First-principles data

* monoclinic HfO2 (space group P21/c), Al on Hf's site next to interstitial Li: HSE06 (remark: some electrons of Al_Hf–Li_i(-1) may be the host's own) spin magnetic moment in the -1 charge state 1 Bohr magnetons